r²SCAN predicts that AlCuLa [Pnma, orthorhombic] has an average volume per atom of 21.0 Å³ per atom. r²SCAN predicts that SnTiZr2 [P4/mmm, tetragonal] has a plasma energy of 3.13 eV, a root mean square (RMS) electron velocity on the Fermi surface of 2.99 ×10⁵ m/s, a product of electrical resistivity ρ and carrier mean free path λ of 16.0 ×10⁻¹⁶ Ω m², a minimum plasma energy ħω_p of 2.30 eV, a Drude plasma energy (maximum over directions) of 3.47 eV and a resistivity scaling figure of merit ρλ for the best axis of 13.4 ×10⁻¹⁶ Ω m². r²SCAN+rVV10 predicts that C18H16N2S3 [C2/c, monoclinic] has an enthalpy of formation of -0.01 eV per atom. r²SCAN predicts that PtCoW2 [I4/mmm, tetragonal] has a density of states at the Fermi energy of 0.58 per eV per atom. r²SCAN+rVV10 predicts that CrNbTe5 [P21/m] has a shortest Cr–Te distance of 2.71 angstrom, a Te–Te nearest-neighbor distance of 2.76 angstrom and a shortest Nb–Te distance of 2.86 angstrom. r²SCAN predicts that GaAg6Mg2 [P4_2/mnm, tetragonal] has an interband ε2 at 0.5 eV of 90, an interband ε2 at 0.75 eV of 61, an interband ε2 at 1 eV of 49, an interband ε2 at 1.25 eV of 25, an interband ε2 at 1.5 eV of 15 and an interband ε2 at 2 eV of 11. r²SCAN predicts that Ta2MgRa3O9 [P-3m1, trigonal] has a shortest Ta–O distance of 1.93 angstrom, a shortest Mg–O distance of 2.18 angstrom and a shortest Ra–O distance of 2.92 angstrom. r²SCAN predicts that ordered Mn3Ge0.5Si0.5 [Amm2, orthorhombic] has a Mn–Mn nearest-neighbor distance of 2.61 angstrom, a shortest Mn–Si distance of 2.61 angstrom and a shortest Mn–Ge distance of 2.63 angstrom. r²SCAN gives NaY(CO3)F2 [Pnma] a bulk modulus B0 of 76 GPa. r²SCAN+rVV10 shifted to the HSE06 gap gives TiRb2Se2S [P-1, triclinic] a long-wavelength limit of the optical refractive index n∞ of 2.09, a high-frequency dielectric constant of 4.37, a refractive index at a wavelength of 589 nm of 2.28, an optical anisotropy Δn in the long-wavelength limit of 0.267, an optical birefringence at 589 nm of 0.348 and a photon energy hν at the 1 per micron onset of direct absorption of 2.30 eV. r²SCAN predicts that Ga2PdHo [Cmcm, orthorhombic] has an elastic constant C44 of 64.9 GPa, an elastic constant C55 of 83.1 GPa and an elastic constant C66 of 42.3 GPa. r²SCAN predicts that IrNi2S4 [Imma, orthorhombic] has a Bader partial charge averaged over Ni sites of 0.67 e, a Bader partial charge averaged over Ir sites of 0.63 e and a Bader partial charge averaged over S sites of -0.49 e.